- hexagonal Zr2HfB6 [P6/mmm], point defect Ti(Zr), 1 in 12: r2SCAN+D3(BJ)-ATM density of electronic states g(E) within roughly 0.4 eV on either side of the Fermi level 0.096 states/eV per atom
- rhombohedral CrMo7 [R-3m], neutral point defect Mo(Cr), 32-atom cell: HSE06 hybrid DFT density of electronic states g(E) within roughly 0.4 eV on either side of the Fermi level 0.490 states/eV per atom
- tetragonal AuZr3 [P4/mmm]: HSE06 hybrid DFT density of electronic states g(E) within roughly 0.4 eV on either side of the Fermi level 0.660 states/eV per atom
- orthorhombic SnSeTe [Pnma]: r2SCAN meta-GGA density of electronic states g(E) within roughly 0.4 eV on either side of the Fermi level 0.184 states/eV per atom
- TaMoS3Se [P-3m1], neutral Se-on-S antisite (site 3 of 3), 36-atom cell: r2SCAN+rVV10 density of electronic states g(E) within roughly 0.4 eV on either side of the Fermi level 0.317 states/eV per atom
- monoclinic AlNiLa [P21/c], point defect Cd(Al), 1 in 8: r2SCAN meta-GGA density of electronic states g(E) within roughly 0.4 eV on either side of the Fermi level 0.564 states/eV per atom
- Ti2GaC MAX phase [P63/mmc], Se substituting for C, 1 in 8: optB88-vdW density of electronic states g(E) within roughly 0.4 eV on either side of the Fermi level 0.453 states/eV per atom
- monoclinic Ni8Co4Fe [C2/m]: GGA-PBEsol density of electronic states g(E) within roughly 0.4 eV on either side of the Fermi level 1.140 states/eV per atom, near-EF spin polarization -62.22 %, isotropic shear modulus μ (Hill approximation) 117.8 GPa, Young's modulus (Voigt–Reuss–Hill average) 302.3 GPa, maximum site-projected spin moment 2.643 μ_B, polycrystalline Poisson's ratio ν (Hill average) 0.283
- cubic Sc6Mg2C [Fm-3m], neutral point defect V(Mg), 36-atom cell: r2SCAN meta-GGA (remark: doubtful: the average over energy may be far from the value at the Fermi level itself, and can even change the other way) density of electronic states g(E) within roughly 0.4 eV on either side of the Fermi level 1.024 states/eV per atom
- orthorhombic Ga8NiMg2 [Cmmm]: r2SCAN meta-GGA density of electronic states g(E) within roughly 0.4 eV on either side of the Fermi level 0.335 states/eV per atom
- tetragonal Au4MgSr2Ge3 [P-4m2], point defect Ni(Au) (site 1 of 3), 1 in 16: r2SCAN meta-GGA density of electronic states g(E) within roughly 0.4 eV on either side of the Fermi level 0.399 states/eV per atom
- tetragonal Pd4ZrMg3 [P4/mmm], neutral point defect V(Mg) (14-fold site), 32-atom cell: r2SCAN meta-GGA density of electronic states g(E) within roughly 0.4 eV on either side of the Fermi level 0.484 states/eV per atom